Calculated properties

Ag-for-Ti substitution in amorphous Ti₄₂Si₈N₅₀ (averaged over sites) was studied in PBEsol on r2SCAN geometries (remark: not checked against measurements; a learned potential made the glass; some hops differ from the host atom's; other atoms move most in some hops; sites were chosen for an easy hop of the host's atom), where its activation energy of the vacancy hop relative to that of Ti itself (difference in barriers minus vacancy binding) equals -0.66 eV. Within ωB97X-D3(BJ), gaseous InCl3(OH2) (name: aquatrichloroindium) is found to have a shortest distance from the central indium atom to a ligand chlorine atom of 2.295 Å, a max. central atom-ligand distance d(In-Cl) of 2.315 Å, a distance between the indium and oxygen atoms of 2.290 Å, a smallest Cl–In–Cl bond angle of 118 degrees, a maximum bond angle θ(Cl-In-Cl) of 119 degrees and a narrowest Cl–In–O angle of 91 degrees. Within CCSD(T)//PBE0-D3(BJ), the gas-phase reaction Ti(NMe2)3(OMe) → TiH(NMe2)3 + HCHO (remark: not checked against measurements; the saddle lies below the separated products) is found to have a single-step enthalpy barrier at 298 K of 242.8 kJ mol⁻¹. Within r2SCAN with HSE06 band edges + a hydrogenic model with r2SCAN's band mass, a P_{Si} center in tetragonal ordered Ge₀.₂₅Si₀.₇₅ [P-4m2, tetragonal] (ordered alloy, 1c site with 4 Si nearest neighbors at an average distance of 2.36 Å, under the growth conditions most favorable for the defect, Δμ_P = -0.36 eV and Δμ_Si = 0 eV relative to the elemental phases) (remark: not checked against measurements) is found to have an E_form at the VBM (q = 0) of 0.76 eV.